At the optPBE-vdW level, the (110) Rb2KOCl surface (space group Cmcm) (15.8 Å film) shows an ionization energy of 2.39 eV.
According to LDA, a freestanding sheet of Ta2WS5Se (space group Cm) (1 layer) (remark: doubtful: it includes the strain energy of another functional's geometry) has a formation energy of -1.06 eV per atom.
At the HSE06 level, the (110) CaLaZn surface (space group I4mm) (5.1 Å film) shows a density of states within about 0.2 eV of the Fermi level of 1.110 states/eV per atom.
At the r²SCAN+SOC level, the (11-20) SrIrZnSn surface (space group R3m) (8.8 Å film) shows a surface energy of 0.97 J/m².
According to HSE06, a Pb-on-Ge substitution (site 3 of 3) in BaSi2-type BaGe2 (1 in 32) has a lattice constant a of 9.220 Å, a lattice constant b of 6.864 Å, a lattice constant c of 11.71 Å, a mean distance from the doped site to its 3 nearest neighbours of 2.789 Å and a change in volume per atom of 1.008 %.
At the LDA level, the (001) Ti5WRu6 surface (space group Immm) (6.5 Å film) (remark: doubtful) shows a density of states within about 0.2 eV of the Fermi level of 0.794 states/eV per atom.
At the SG4 level, Mo2Ga2C (space group P63/mmc) shows a density of states within about 0.4 eV of the Fermi level of 0.434 states/eV per atom.
At the PET-OMat-S (machine-learned potential) level, the (001) Pt5Cu6Zn surface (space group Immm) (17.1 Å film) shows a surface energy of 1.70 J/m².
According to r²SCAN, the (010) InGa3N2Sb2 surface (space group Cm) (9.5 Å film) has an ionization energy of 4.84 eV.
According to r²SCAN-L, Sc4NiCu2Ga (space group R-3m) has a density of states within about 0.2 eV of the Fermi level of 0.718 states/eV per atom.
At the HISS level, a Li-on-Cr substitution in Fr2CrSe2 (space group Ibam) (1 in 6) shows a net spin moment of the cell of 19 μB and a largest spin moment on one atom of 3.541 μB.
At the LDA level, the (100) surface of Cd5S3Se2 (space group Immm) (3.9 Å film) shows a theoretical smallest direct gap of 1.713 eV.
According to PBEsol, the (100) VCu3O6 surface (space group Cmc2_1) (7.9 Å film) (remark: doubtful) has a surface energy of 0.37 J/m².
According to HSE06, Ca2ZnNSb (space group P4/mmm) has a density of states within about 0.4 eV of the Fermi level of 0.070 states/eV per atom.
At the AM05 level, ZnN6 (space group C2) shows a theoretical widest gap near the Fermi level of 3.849 eV and a theoretical gap between filled and empty levels of 3.849 eV.
At the r²SCAN+D3(BJ) level, a Sb-on-Se substitution in SeO2 (space group P2_12_12_1) (1 in 8) shows a net spin moment of the cell of 1 μB and a largest spin moment on one atom of 0.153 μB.
At the PBEsol level, the (110) Ti2NbZn3 surface (space group P4/mmm) (6.0 Å film) shows a work function of 4.01 eV.
At the HSE06 level, a (11-20)-oriented film of ScVB4 (about 8 Å thick) shows a theoretical band gap of 0.00 eV.
At the LDA level, Pd4Ag3 (space group Immm) shows a density of states within about 0.4 eV of the Fermi level of 0.961 states/eV per atom.
According to PBEsol, Ca2FeRu3Si2P2 (space group C2) has a volume of 15.6 Å³ per atom.
According to r²SCAN+rVV10, LaAu6Si2 (space group P4/mmm) has a density of states within about 0.4 eV of the Fermi level of 0.329 states/eV per atom.
According to MACE-MPA-0+D3(BJ) (machine-learned potential), a neutral Sc monovacancy in Y4Sc2O9 (space group C2/m) (30-atom cell, from the pure elements) has a formation energy of 9.87 eV.
According to HSE06, Ca2MnN3 (space group P-1) (remark: doubtful) has a theoretical band gap of 0.88 eV.
According to PBEsol, the (010) HgZn2Te3 surface (space group Imm2) (13.2 Å film) has an ionization energy of 4.95 eV.
According to MACE-MPA-0 (machine-learned potential), Hf3Rh4Pt (space group P4/mmm) has a volume of 16.5 Å³ per atom.
At the rVV10 level, a freestanding sheet of HfSbSe4 (space group C2/m) (2 layers) shows a theoretical band gap of 0.00 eV.
According to PBEsol, the (100) SrZn3 surface (space group C2/m) (15.2 Å film) has a surface energy of 0.78 J/m².
At the PBEsol level, a neutral native Mg interstitial in ordered Ba0.75Sr0.25Mg2 (space group R3m) (48-atom cell) shows a largest shift of a host atom of 0.681 Å.
According to r²SCAN+SOC, La3RhAu (space group Cmcm) has a density of states within about 0.2 eV of the Fermi level of 0.833 states/eV per atom.
At the LDA level, La2Ni3Zn5 (space group P-4m2) shows a density of states within about 0.4 eV of the Fermi level of 0.673 states/eV per atom.
According to PBEsol, EuZn2Sn2 (space group P4/nmm) has a density of states within about 0.2 eV of the Fermi level of 0.340 states/eV per atom, a spin polarisation near the Fermi level of 30.99 % and a largest spin moment on one atom of 6.889 μB.
At the HSE12s level, KHI2 (space group I4/mcm) shows a theoretical smallest direct gap of 4.704 eV and a hole mass (harmonic mean over directions) of 0.806 m_e.